First-principles data

According to r²SCAN, Ti₇MoN₈ (Fm-3m, no. 225) has an absorption cross section per unit volume of a small sphere in water from 400 to 700 nm of 42 μm²/μm³ and an absorption cross section per unit volume of a small sphere in water from 700 to 1350 nm of 2.0 μm²/μm³.

According to r²SCAN, Hf₃Cu₄Si₂ (P-62m, no. 189) has an electronic density of states N(E_F) with SO coupling of 0.33 per eV per atom and a cohesive energy E_c including the spin-orbit interaction of 5.30 eV atom⁻¹.

According to r2SCAN shifted to the HSE06 gap, SrBiCuS₃ (P2₁/m, no. 11) has a computed onset energy in excess of the band gap E_g of 0.46 eV, a lowest photon energy with direct absorption coefficient α_dir ≥ 10 μm⁻¹ of 3.22 eV, a 589 nm absorption coefficient due to k-conserving transitions of 0.15 per μm and an ideal solar cell efficiency for a 0.5 μm thick absorber with direct absorption only of 12.5 %.

At the r²SCAN level, Ca₂Pt₆AlB (R-3m, no. 166) shows a 450 nm reflectance of 52 %, a 550 nm reflectance of 52 %, a 633 nm reflectance of 53 % and a 650 nm reflectance of 53 %.

At the r2SCAN shifted to the HSE06 gap level, gallium orthotantalate (GaTaO₄) (Pbcn, no. 60) shows a long-wavelength index of refraction of 2.12, an electronic part of the relative permittivity (ε_el) of 4.51, a refractive index at 589 nm of 2.17, a Δn (long-wavelength limit) of 0.044, a double refraction for 589 nm light of 0.056 and an Abbe's number of 32.

At the r²SCAN level, SrAuF₆ (C2/m, no. 12) shows an effective mass of holes at 13° to the ab-plane normal of 4.1 m0 and a hole effective mass along the b axis of 12 m0.

At the r²SCAN level, Sc2Zr (C2/c) shows a closest Sc–Sc contact distance of 3.15 angstrom and a closest Zr–Zr contact distance of 3.15 angstrom.

At the r2SCAN+U level, FrCrV2O7 (P2/c) shows a shortest V–O distance of 1.61 angstrom, a shortest Cr–O distance of 1.95 angstrom and a shortest Fr–O distance of 3.09 angstrom.